First-principles data

compound & symmetry & system & functional & remark & result \\
\hline
nickel monoaluminide (NiAl) & Pm$\bar{3}$m & H at an interstitial site, most stable site, H next to 2 Ni, H taken from H2 gas & RPBE on rescaled r²SCAN geometries & not checked against measurements & E$_{sol}$ (no ZPE) 0.83 eV; impurity solution energy after r2SCAN zero-point correction 0.89 eV \\
vanadium nitride (VN) & P$\bar{6}$m2 & Ru at an interstitial site & RPBE on r²SCAN geometries & not checked against measurements; it pushes an atom of V off its site & dissolution energy of Ru, referenced to bulk Ru 11.45 eV \\
amorphous SiO$_2$ (low density) & - & one Ar atom, at one cell's lowest site, centred 3.39 Å from the nearest atom of the undisturbed glass, closest contact Ar to O 3.40 Å & rev-vdW-DF2 on r²SCAN+rVV10 geometries & not checked against measurements; the glass is a bond-switching model & E$_{sol}$ (vs. free gas, < 0 if bound) -0.21 eV \\
interstitial Cu in amorphous MgSiO$_3$ & - & charge -1, Fermi level at mid-gap, mean over cells' lowest sites & DD-PBE0 on r²SCAN geometries & not checked against measurements; a learned potential made the glass & solution energy with a gas-phase Cu atom as reference 0.96 eV \\
interstitial Rh in amorphous HfO$_2$ & - & charge -1, Fermi level at mid-gap, mean over cells' lowest sites & r²SCAN & not checked against measurements; a learned potential made the glass; the glass settled further in some cells & E$_{sol}$ (ref. bulk Rh) 3.07 eV; solution energy with a gas-phase Rh atom as reference -2.34 eV \\
scandium trialuminide (Al$_3$Sc) & Pm$\bar{3}$m & substitutional Cr impurity at the Sc site & RPBE on r²SCAN geometries & not checked against measurements & E$_{sol}$(Cr), μ_Cr = E$_{bulk}$(Cr), μ_Sc = E$_{bulk}$(Sc) 1.94 eV \\
hydrogenated amorphous carbon with 36 atomic percent hydrogen (simulated as C$_{96}$H$_{54}$) & - & one NO molecule, at one cell's lowest site, centred 2.57 Å from the nearest atom of the undisturbed glass, closest contact O to H 2.45 Å & r²SCAN+rVV10 & not checked against measurements; the glass is a bond-switching model; the search can miss sites where the gas takes an electron or reacts & E$_{sol}$ (vs. free gas, < 0 if bound) -0.47 eV; change in zero-point energy on dissolution 0.02 eV \\
Ta$_4$N$_3$ & I4/mmm & substitutional Ru impurity at the Ta site, an ordered alloy, the lowest of the inequivalent sites, rich limits set by the pure elements or spontaneous vacancies, ignoring other compounds & r²SCAN & not checked against measurements & heat of solution of bulk ruthenium at the Ta-rich limit 1.92 eV; heat of solution of bulk ruthenium at the N-rich limit 1.64 eV \\
dititanium nitride (Ti$_2$N) & P4$_2$/mnm & Ni at an interstitial site & optB86b-vdW on r²SCAN geometries & not checked against measurements & dissolution energy of Ni, referenced to bulk Ni 2.29 eV \\
interstitial Rh in amorphous Ta$_{75}$Si$_{25}$ & - & relaxed from the largest voids, mean over sites & RPBE on r²SCAN geometries & not checked against measurements; a learned potential made the glass & E$_{sol}$ (ref. bulk Rh) -0.13 eV \\
tungsten mononitride (WN) & Pm$\bar{3}$m & bound F–vacancy pair, with the vacancy on the N site,, F next to 4 W and 8 N, including the vacancy's formation, F taken from F2 gas, removed N referred to the pure element & r²SCAN+rVV10 on rescaled r²SCAN geometries & not checked against measurements & E$_{sol}$ (no ZPE) -1.31 eV; impurity solution energy after r2SCAN zero-point correction -1.28 eV \\
copper dialuminide (CuAl$_2$) & I4/mcm & O at an interstitial site, most stable site, O next to 4 Al, O taken from H2O with release of H2 & r²SCAN & not checked against measurements & E$_{sol}$ (no ZPE) -1.54 eV; heat of solution with zero-point correction -1.77 eV \\